Computed values

Na3Sr3Zn3Bi2As (Imm2); r2SCAN+D4; formation energy from the elements -0.5 eV/atom
RhPt (R-3m, no. 166); LDA; density of states within about 0.2 eV of the Fermi energy 1.627 states/eV per atom; mean Fermi velocity ⟨v<sub>F</sub>⟩ 4.401 10⁵ m/s; ħω_p (directional average) 8.902 eV; intraband plasma frequency ω<sub>p</sub> (E ∥ ab) 8.712 eV; Drude plasma energy ħω_p along the c axis 9.270 eV; orientationally averaged ρλ figure of merit 3.424 10⁻¹⁶ Ω m²
Y<sub>6</sub>AlGaSe<sub>4</sub> (C2/m, no. 12), +1% biaxial strain in the (001) plane; r2SCAN; lowest ω<sub>opt</sub>(Γ) (< 0 if imaginary) 84.79 cm⁻¹
CaCdPH (P6<sub>3</sub>mc, no. 186); PBEsol; directionally averaged hole effective mass (harmonic mean) 0.556 m_0; G<sub>H</sub> 37.59 GPa; Young's modulus (Voigt–Reuss–Hill average) 92.24 GPa; C11 115.9 GPa; C12 36.85 GPa